According to HSE06, Ca3Ta2O8 (I41/a) has a formation enthalpy of -3.13 eV atom⁻¹.
At the r2SCAN level, CaFe2I8 (#164) shows a formation enthalpy of -0.73 eV atom⁻¹.
According to HSE06, Ag2Al2Se3S (C2) has a formation enthalpy of -0.80 eV atom⁻¹.
According to r2SCAN+rVV10, WC-type niobium nitride has a formation enthalpy of -1.41 eV atom⁻¹. In the lab, NbN (phase not stated) shows a formation enthalpy of -237.7 kJ/mol (298 K).
According to r2SCAN+U, Fe2O3 (iron(III) oxide) (#206) has a formation enthalpy of -1.66 eV atom⁻¹. In the lab, Fe2O3 (α, R-3c) shows a formation enthalpy of -824.2 kJ/mol (298 K).
At the revTPSS level, Mo2Si (#140) shows a formation enthalpy of -0.39 eV atom⁻¹.
At the r2SCAN+rVV10 level, SiBr2Cl2 (dibromodichlorosilane) (#14) shows a formation enthalpy of -1.19 eV atom⁻¹.
At the r2SCAN level, La2Ni4GaSi3 (P-4m2) shows a formation enthalpy of -0.73 eV atom⁻¹.
At the r2SCAN+rVV10 level, ordered In2Se0.5S2.5 (#59) shows a formation enthalpy of -0.69 eV atom⁻¹.
At the HSE06 level, Cd2Ti3O8 (#12) shows a formation enthalpy of -2.58 eV atom⁻¹.
According to r2SCAN, Ce4Pd3Sb8 (#115) has a formation enthalpy of -0.94 eV atom⁻¹.
At the r2SCAN level, Mn4Co8Ga3Si (R-3m) shows a formation enthalpy of -0.29 eV atom⁻¹.
According to r2SCAN, Ti3Ni4Zn (#166) has a formation enthalpy of -0.38 eV atom⁻¹.
At the r2SCAN level, Cu3BeSe4 (#121) shows a formation enthalpy of -0.35 eV atom⁻¹.
According to r2SCAN, Ca3Al8OsO16 (#1) has a formation enthalpy of -3.03 eV atom⁻¹.
At the rev-vdW-DF2 level, AgBi3 (#63) shows a formation enthalpy of 0.10 eV atom⁻¹.